DFT results

We ran rigid-ion Morse (force field) on Zr2SiGeO8 [I-4] and found that its energy of mixing ΔE_mix (reference states: ZrGeO4 and ZrSiO4, both in space group I41/a) is 4.209 meV per atom.